amorphous phase of In-Ga-Zn-O with 3:1:2 cation stoichiometry, O atom (neighbours Ga at 1.88 Å (which has 5 O), In at 2.15 Å (6 O), In at 2.18 Å (5 O); 3.52 Å from the defect) at interstitial H (charge -1; as H on metal; nearest metals Zn at 1.8 Å, In at 1.9 Å, Zn at 2.5 Å, In at 2.7 Å and Ga at 3.3 Å); HSE06 ΔSCF on r²SCAN geometries (remark: not checked against measurements; a learned potential made the glass; usually not the lowest form at this charge; includes a lasting rearrangement of the glass; without the cell's charged background, about 0.2 eV higher per unit of positive charge); O 1s BE shift vs. mean O BE of the defect-free film: -0.25 eV